Computed values

RPBE+SOC gives a thin (10-11)-oriented layer of zirconium (roughly 10 Å in thickness, outermost Zr sites occupied by Y) a work function of 3.26 eV.
r²SCAN predicts that the wurtzite indium antimonide (11-20) surface (9.4 Å thick film) has a surface energy of 0.38 J/m².
LDA predicts that aluminum vanadate (#119) has a volume of 9.8 Å³ per atom.
r2SCAN+rVV10 predicts that P_Ge in germanium-I (1/54 substitution) (remark: doubtful: it includes the strain energy of another functional's geometry) has a substitution energy of 0.40 eV.
PBE predicts that the (10-10) surface of HfNi2Sb (P63/mmc) (3.7 Å film) has a density of states within about 0.2 eV of the Fermi level of 1.073 states/eV per atom.
PBEsol gives In8SbP3As4 (#160) an energy of mixing from In2PAs and In2SbAs in the R3m structure of 10.57 meV/atom.
PBEsol predicts that the (100) surface of Si3C2Ge (Imm2) (9.6 Å film) has an ionization potential of 5.31 eV.
LDA predicts that V_Mg⁰ (site 2 of 2) in Mg3Zn5O8 (#38) (32-atom cell, chemical potentials of the pure elements) has a formation energy of 8.66 eV.
r²SCAN gives the (100) surface of V3B2 (P4/mbm) (8.6 Å film) a density of states within about 0.2 eV of the Fermi level of 0.633 states/eV per atom.
PET-MAD-S 1.6 (machine-learned potential) gives In2Al6As5N3 (#6) a formation energy of -0.55 eV per atom.
r²SCAN gives Cl substituting for S in Cd2SSe (P4/nmm) (1 in 8) a density of states within about 0.4 eV of the Fermi level of 0.061 states/eV per atom.
PBE+D3 predicts that V_Cd⁰ in Cd2TeSe (#115) (32-atom cell, chemical potentials of the pure elements) (remark: doubtful) has a formation energy of 2.58 eV.
LDA gives I_Te (next to 3 W) in TaWTe4 (#187) (6.25% I doping) (remark: doubtful: the cells may differ in a second way, such as a distortion that only some of them made, so their differences needn't come from the stated change) a density of states within about 0.4 eV of the Fermi level of 0.447 states/eV per atom.
PBEsol+D3(BJ) predicts that S_Cl in nantokite (copper(I) chloride) (1/16 substitution) (remark: doubtful: it includes the strain energy of another functional's geometry) has a substitution energy of 0.31 eV.
PBE predicts that the (110) surface of fluorite-type CoSi2 (Fm-3m) (5.6 Å film) (remark: doubtful: it includes the strain energy of another functional's geometry) has a surface energy of 1.70 J/m².
PBEsol predicts that V_Al⁰ (site 4 of 5) in GaAl5Sb6 (#6) (periodic cell with 24 atoms) has a mean outward shift of the defect site's first shell of neighbours of -0.273 Å and a largest shift of a host atom of 0.350 Å.